First-principles data

| Crystal | Symmetry | Case | Theory | Result |
|---|---|---|---|---|
| Al<sub>6</sub>TaW | P4/mmm, no. 123 | - | PBE | C<sub>33</sub> 170.4 GPa; C<sub>44</sub> 97.82 GPa |
| Hf<sub>2</sub>O<sub>8</sub>SiSn | I-4m2, no. 119 | (001) biaxial strain, ε = +2% | PBE | computed bandgap energy 3.6 eV |
| Co<sub>3</sub>Ge<sub>2</sub>SiTi<sub>3</sub> | P-6, no. 174 | - | PBEsol | mean atomic volume 13 Å³ per atom |
| Hf<sub>3</sub>O<sub>8</sub>Zr | P-4m2, no. 115 | - | PBEsol | conduction-band effective mass 0.99 mₑ |